crystal & symmetry & method & shear elastic modulus [GPa] & Young's modulus [GPa] \\
\hline
Ni3B4 & Immm, No. 71 & PBEsol & 85 & 231 \\